[DFT-PBE] Al4CuNi (P4/mmm): average volume per atom = 15.8 Å³/atom